DFT results

Crystal  System  Method  Remark  Result
bare Al(111)  Co atom (in C5H5Co; bonded to 5 C, and to 4 Al of the surface) of the adsorbed product of the step Co(C5H5)(CO)* → Co(C5H5)* + CO* (earlier: CoCp(CO)2 dissociates at its bond to CO), coverage 0.91 per nm²  RPBE ΔSCF on r2SCAN+rVV10 geometries  its lab check passed, but had no case like this; its calibration, in a metal, may not carry over; the product may have lower forms; less sure for a transition metal in a compound  EB(Co 2p3/2) (EF = 0, calibrated to one experimental line) 778.55 eV
bare Co(0001) surface  surface Co atom (bonded to H and 9 Co; level with the adsorbate-free surface's top heavy atom; one of 2 alike) beside the adsorbed product of the step OH* → O* + H* (earlier: OH is adsorbed alone), adsorption density 1.19 nm⁻²  PBEsol ΔSCF on r2SCAN+rVV10 geometries  its calibration, in a metal, may not carry over; the product may have lower forms; about the mean of a spin-split line  EB(Co 2p3/2) (EF = 0, calibrated to one experimental line) 778.15 eV
bare (0001)-oriented β-Si3N4 surface  Co atom (in C12H9Co2O6; bonded to 5 C and Co; one of 2 alike) of reacted dicobalt hexacarbonyl tert-butylacetylene (split into C12H9Co2O6 (on N and Si) and H (on N)), adsorption density 0.67 nm⁻²  r2SCAN ΔSCF on r2SCAN+rVV10 geometries  its lab check passed, but had no case like this; the surface is metastable, as it has a lower form; its calibration, in a metal, may not carry over; other products may be lower; less sure for a transition metal in a compound  Co 2p3/2 binding energy (referenced to the vacuum level of the adsorbate-free surface, calibrated to one measured line) 785.94 eV